With DFT (r2SCAN), we obtain for Rb4NaMg3F12 (Im-3m, #229) a Rb 4p orbital occupancy per atom of 6.0, a Rb 4p-band center vs. E_F (occupied states) of -6.37 eV, a F 2p orbital occupancy per atom of 5.8 and a F 2p-band center vs. E_F (occupied states) of -0.97 eV.